First-principles data

[GGA-PBEsol] monoclinic hafnium dioxide, neutral oxygen vacancy (3-fold site), 24-atom cell: mean outward shift of the defect site's first shell of neighbours = -0.016 Å, largest shift of a host atom = 0.070 Å
[DFT-LDA] (100) laurionite-type HPbOBr surface, 3.6 Å film: surface energy = 0.45 J/m²
[WC] Ru2Ir (P-3m1), (0001) surface, 13.2 Å film: density of states within about 0.2 eV of the Fermi level = 1.162 states/eV per atom
[PBE+D3] (10-10) magnesium telluride surface (#186), 7.9 Å film (remark: doubtful: it includes the strain energy of another functional's geometry): surface energy = 0.54 J/m²
[GGA-PBE] (001) zinc tin trioxide surface (#12), 17.4 Å film: ionization energy = 7.65 eV
[r2SCAN+rVV10] Sr2HfZrS4O2 (#12) (remark: doubtful: it includes the strain energy of another functional's geometry): energy of mixing from Sr2HfZrO6 and Sr2HfZrS6 in the I4/m structure = 12.01 meV/atom
[GGA-PBEsol] Ni4TiSiO8 (#216), antimony-for-nickel substitution, 1 in 8: calculated widest gap near the Fermi level = 0.306 eV, calculated gap between filled and empty levels = 0.000 eV
[GGA-PBE] gallium aluminum nitride GaAlN2 (#160), (11-20)-oriented surface, 9.4 Å film: calculated smallest direct gap = 2.226 eV
[GGA-PBEsol] aluminum gallium oxide Al3GaO6 (#146), neutral aluminum vacancy (site 1 of 3), 40-atom cell, from the pure elements: formation energy = 12.23 eV
[GGA-PBEsol] orthorhombic nickel monogermanide: density of states within about 0.4 eV of the Fermi level = 0.309 states/eV per atom
[r2SCAN+rVV10] Ga3As2P (#119): volume = 21.7 Å³ per atom
[AM05] indium(III) phosphide, neutral phosphorus vacancy, 32-atom cell, In-rich (remark: doubtful: it includes the strain energy of another functional's geometry): formation energy = 2.41 eV
[GGA-PBEsol] (110) intermetallic TiRuNiAl surface (#99), 4.3 Å film: work function = 4.62 eV
[GGA-PBE] RbGa3 (I-4m2): volume = 26.3 Å³ per atom
[r2SCAN+rVV10] Mn2SbPSe6 (R3): density of states within about 0.2 eV of the Fermi level = 0.290 states/eV per atom, spin polarisation near the Fermi level = 97.96 %, largest spin moment on one atom = 4.050 μB
[DFT-LDA] platinum dialuminide (#139), silver-for-platinum substitution, under +1% of biaxial strain in the (001) plane, 1 in 8: density of states within about 0.4 eV of the Fermi level = 0.396 states/eV per atom
[GGA-PBEsol] GaAl2As3 (Imm2), (010) surface, 18.1 Å film: mean distance to the nearest neighbour = 2.452 Å, distance between the film's outermost nuclei = 16.59 Å, shortest distance between two atoms = 2.430 Å
[GGA-PBEsol] strontium cadmium antimonide SrCd2Sb2 (#164), (11-20)-oriented surface, 4.7 Å film: calculated band gap = 1.30 eV
[PW91] L12 PtNi3 (Pm-3m), (111) surface, 6.3 Å film: calculated band gap = 0.00 eV
[HSE] Cr2I3Br3, 2D sheet: largest spin moment on one atom = 3.144 μB
[GGA-PBE] TlAlPAs (R3m), Ti substituting for Tl (next to 1 As and 3 P), 1 in 8: net spin moment of the cell = 0.926 μB, largest spin moment on one atom = 0.499 μB
[GGA-PBE] hafnium titanium nitride HfTiN (#31), (100)-oriented surface, 4.7 Å film: density of states within about 0.2 eV of the Fermi level = 1.020 states/eV per atom
[PBE+D3(BJ)] Ga2TeSe (#156): lowest optical phonon at the zone centre (negative if imaginary) = 19.98 cm⁻¹
[revTPSS] (11-20) lithium cobaltate surface (#186), 7.1 Å film (remark: doubtful: so small a gap may close between the k-points): calculated band gap = 0.04 eV